DFT results

When a sheet of WSSe (+1% biaxial strain in its plane) is calculated with r2SCAN+SOC (remark: doubtful), the ionization energy is 5.1 eV.
We ran PBE on a sheet of In4Ga2Se5S (remark: doubtful) and found that its ionization energy is 6.0 eV.
When a sheet of HfS2 is calculated with HSE06@PBE, the ionization energy is 6.9 eV.
When a sheet of GeS2 is calculated with LAK, the ionization energy is 6.2 eV.